{"formula": "MgBe₂N₂", "sg": "P3̄m1, no. 164", "xc": "PET-OMat-S (machine-learned potential)", "remark": "without LO-TO splitting", "top zone-centre optical mode [1/cm]": 793}
{"formula": "CdSnP₂", "sg": "I4̄2d, no. 122", "case": "on the lattice of ZnSnP2", "xc": "MACE-MPA-0 (machine-learned potential)", "lowest zone-center optical phonon frequency (negative if imaginary) [1/cm]": 23.41}